Computed values

| Compound | Symmetry | Theory | Volume [Å3/atom] |
|---|---|---|---|
| Na2BaCuGaSi3 | Pmn21 | DFT (r2SCAN) | 24 |
| Ni43Au14BeSi | P3 | DFT (r2SCAN) | 12 |
| Li6MgSiAs4 | I-42m | DFT (r2SCAN) | 18 |
| Cu2Al4S7 | C2 | hybrid DFT (HSE06) | 20 |
| HgSc2Hf2N3 | P63/mmc | DFT (LDA) | 13 |
| Zr7SnO16 | P-1 | DFT (r2SCAN) | 12 |
| Zn10PdO12 | C2/m | hybrid DFT (HSE06) | 10 |
| LaAlB4 | Pbam | DFT (r2SCAN) | 11 |